DFT results

With rev-vdW-DF2, we obtain for a neutral Au vacancy in Pd2Au (space group No. 71) (27-site supercell, μ_Au at the Au-rich limit) (remark: doubtful: it includes the strain energy of another functional's geometry) a formation energy of 1.32 eV.

Calculations on a neutral Hf-on-Sn antisite in Hf2CSn MAX phase (32-atom host supercell, chemical potentials taken from the elemental phases) with DFT-PBEsol yield a formation energy of 1.83 eV.